fluorinated monoclinic HfO₂(001) with 7.6 × 10¹⁴ bridging F atoms/cm², surface Hf atom (bonded to 4 O and 2 F, and to O of the adsorbate; 1.0 Å below the adsorbate-free surface's top heavy atom) beside intact adsorbed acetylacetone (enol), coverage 0.95 per nm²
functional: PBEsol ΔSCF on r2SCAN+rVV10 geometries
remark: its lab check passed, but had no case like this; one of several forms of this termination; the surface is metastable, as it has a lower form; its calibration, in a metal, may not carry over; less sure for a transition metal in a compound
binding energy Eb of the hafnium 4f7/2 level with respect to the vacuum level of the surface without adsorbates (calibrated to one measured line): 22.27 eV